Simulation summary

1. bilayer of GaSe-type GaInS2 (S-Ga-In-S from the bottom) on GaSe in AbbA BaaB stacking, sites lettered from the bottom, anions in capitals, strained to a common lattice: HSE06 on r2SCAN+rVV10 geometries (remark: not checked against measurements) computed band gap 2.28 eV
2. antipolar orthorhombic (Pbca) HfO₂ doped with 6.25 cat.% Y, charge-compensated by oxygen vacancies on 1.56% of the O sites, clamped to the polar phase's (111) plane at -1% biaxial strain, in its own lowest orientation, one quasi-random Hf30Y2O63 cell: PBEsol (remark: not checked against measurements) computed band gap (counting any defect levels) 3.88 eV
3. rock salt ZnS with Mg on 50% of the cation sites, stress-free, one quasi-random Zn24Mg24S48 cell: HSE06 on r2SCAN+rVV10 geometries (remark: this method missed its lab check) computed band gap (counting any defect levels) 1.79 eV
4. Ba/Ta-codoped HfO₂ in the antipolar Pbca phase, 3.12 cation% Ba and 6.25 cation% Ta, stress-free, one quasi-random Hf29Ta2BaO64 cell: HSE06 on r2SCAN+rVV10 geometries (remark: not checked against measurements) computed band gap (counting any defect levels) 4.89 eV
5. P21/c ZrO₂ with 6.25% of the cations replaced by Sr and 12.5% by Nb, stress-free, one quasi-random Zr26Nb4Sr2O64 cell: r2SCAN+rVV10 (remark: not checked against measurements) computed band gap (counting any defect levels) 3.47 eV
6. antipolar orthorhombic HfO₂ (Pbca) with 12.5 cat.% Y, 6.25 cat.% Ti and charge-compensating oxygen vacancies (3.12% of O sites), stress-free, one quasi-random Hf26Y4Ti2O62 cell: LDA (remark: not checked against measurements) computed band gap (counting any defect levels) 2.74 eV
7. a bilayer of ZrSSe (S-Zr-Se from the bottom) on ZrSSe (Se-Zr-S from the bottom) in AcB CbA stacking, sites lettered from the bottom, anions in capitals: HSE06 on r2SCAN+rVV10 geometries (remark: not checked against measurements) computed band gap 1.28 eV
8. perovskite PbTiO3, (111) film at +2% biaxial strain, space group Cm: DD-PBE0 on r2SCAN+rVV10 geometries (remark: not checked against measurements) computed band gap 2.89 eV
9. AbbA–CaaC–AccA–CaaC-stacked 4L GaS, sites lettered from the bottom, anions in capitals: LDA (remark: not checked against measurements) computed band gap 1.61 eV
10. (Mg, Zr)-codoped w-AlN with Mg on 8.33% and Zr on 8.33% of cation sites, (0001) film at 0% biaxial strain, one quasi-random Al40Mg4Zr4N48 cell, uniform polarization reversal through the layered hexagonal structure: HSE06 on r2SCAN+rVV10 geometries computed band gap (at the transition state) 2.73 eV
11. Pca2₁ Hf₀.₅Zr₀.₅O₂ with 3.12% Be on cation sites, compensated by vacancies on 1.56% of O sites, (001) film at 0% biaxial strain, one quasi-random Zr16Hf15BeO63 cell, uniform polarization reversal through the tetragonal structure: HSE06 on r2SCAN+rVV10 geometries (remark: the tetragonal structure is distorted) computed band gap (at the transition state) 5.52 eV
12. Ge/Ti-codoped Hf₀.₅Zr₀.₅O₂ in the antipolar Pbca phase, 6.25 cation% Ge and 6.25 cation% Ti, stress-free, one quasi-random Hf14Zr14Ge2Ti2O64 cell: HSE06 on r2SCAN+rVV10 geometries (remark: not checked against measurements) computed band gap (counting any defect levels) 4.45 eV
13. Pca2₁ Hf₀.₅Zr₀.₅O₂ with 3.12% Sr on cation sites, compensated by vacancies on 1.56% of O sites, clamped to the polar phase's (111) plane at -3% biaxial strain, in its own lowest orientation, one quasi-random Zr16Hf15SrO63 cell: HSE06 on r2SCAN+rVV10 geometries (remark: not checked against measurements) computed band gap (counting any defect levels) 5.20 eV
14. polar Pca2₁ orthorhombic Hf₀.₅Zr₀.₅O₂, clamped to the polar phase's (101) plane at +2% biaxial strain, in its own lowest orientation, one quasi-random Hf16Zr16O64 cell: HSE06 on r2SCAN+rVV10 geometries (remark: not checked against measurements) computed band gap 5.63 eV
15. perovskite SrTiO₃ with 4 Sr replaced by Ba in a supercell of 8 formula units, one quasi-random cell, (110) film at -2% biaxial strain, space group Ama2: r2SCAN+rVV10 (remark: not checked against measurements; for one orientation of the dopants) computed band gap 2.35 eV
16. Ca/W-codoped ZrO₂ in the antipolar Pbca phase, 3.12 cation% Ca and 3.12 cation% W, stress-free, one quasi-random Zr30CaWO64 cell: LDA (remark: not checked against measurements) computed band gap (counting any defect levels) 2.58 eV
17. tetragonal ZrO₂:Ge,Sn (P42/nmc, 6.25% Ge and 6.25% Sn relative to all cations), stress-free, one quasi-random Zr28Ge2Sn2O64 cell: HSE06 (remark: not checked against measurements; the tetragonal cell is distorted, and is tetragonal only on average) computed band gap (counting any defect levels) 5.33 eV
18. P21/c ZrO₂ with 6.25% of the cations replaced by Na, charge-balanced by O vacancies at 4.69% site concentration, stress-free, one quasi-random Zr30Na2O61 cell: HSE06 (remark: not checked against measurements) computed band gap (counting any defect levels) 5.18 eV
19. monoclinic (P21/c) HfO2 with Tb on 12.5% of the cation sites and compensating vacancies on 3.12% of the O sites, stress-free, one quasi-random Hf28Tb4O62 cell: HSE06 on r2SCAN+rVV10 geometries (remark: not checked against measurements; 4f levels left out) computed band gap (counting any defect levels) 5.31 eV
20. an α-In2Se3-type monolayer of AlGaS2Se (S-Al-Se-Ga-S from the bottom), relaxed from a polar start, fourfold metal below and sixfold above: PBEsol (remark: not checked against measurements; another form is lower than the polar one) computed band gap 0.92 eV
21. rock-salt Al₀.₆₇Sc₀.₃₃N co-doped with 2.08 at.% Mg and 2.08 at.% Si (cation basis), stress-free, one quasi-random Al30Sc16SiMgN48 cell: HSE06 on r2SCAN+rVV10 geometries (remark: this method missed its lab check) computed band gap (counting any defect levels) 2.55 eV
22. bilayer of MoSiGeN4 (N-Si-N-Mo-N-Ge-N from the bottom) in AbBcBbA BcCaCcB stacking, sites lettered from the bottom, anions in capitals: HSE06 on r2SCAN+rVV10 geometries (remark: not checked against measurements) computed band gap 1.45 eV
23. vertical stack of monolayer ZrS₂ (top) and polar monolayer CuInP₂Se₆ (bottom), √3×√3 on 1×1 cells, rotated by 30°, the polar layer strained to fit, the polar layer's dipole away from ZrS2, which lies on its side without the Cu: HSE06 on r2SCAN+rVV10 geometries (remark: not checked against measurements) computed band gap 1.30 eV
24. polar Pca2₁ orthorhombic ZrO₂, (101) film at +1% biaxial strain, uniform polarization reversal with oxygen crossing the cation planes, through Pbcm: HSE06 on r2SCAN+rVV10 geometries computed band gap (at the transition state) 5.49 eV